DFT results

vdW-DF-cx run on NbWAl (No. 74) finished: V/N = 16 Å³ per atom
DFT (PBEsol) run on HfNbC (No. 160) finished: V/N = 15 Å³ per atom
r2SCAN meta-GGA run on V2Ir3Si (No. 123) finished: V/N = 13 Å³ per atom
MACE-MPA-0 (machine-learned potential) run on Ti4CO (No. 10) finished: V/N = 13 Å³ per atom
BEEF-vdW run on PdPtIn2 (No. 225) finished: V/N = 19 Å³ per atom
r2SCAN meta-GGA run on PtPdCoNi (Imma) finished: V/N = 13 Å³ per atom
HSE06 hybrid DFT run on PbSnSSe (R-3m) finished: V/N = 27 Å³ per atom
r2SCAN meta-GGA run on Zr2Ti2PbGa (No. 107) finished: V/N = 20 Å³ per atom
HSE06 hybrid DFT run on Ba2HgAuAs2 (No. 187) finished: V/N = 29 Å³ per atom
PET-OMat-S (machine-learned potential) run on TiSiC2 (No. 160), at 12 GPa finished: V/N = 11 Å³ per atom
HSE06+D3(BJ) run on Zr2SnS2Se4 (No. 156), +2.4% uniaxial strain along [11-20] finished: V/N = 23 Å³ per atom
mBEEF run on Ca4Mg2Sb3As (No. 8) finished: V/N = 30 Å³ per atom
SCAN+rVV10 run on W2Ru3Ir3 (No. 38) finished: V/N = 14 Å³ per atom
HISS run on Sr3AsBr3 (No. 221) finished: V/N = 35 Å³ per atom
DFT (PBEsol) run on double perovskite MgLa2GeO6 finished: V/N = 12 Å³ per atom
r2SCAN+SOC run on AuAgBr6 (No. 149) finished: V/N = 28 Å³ per atom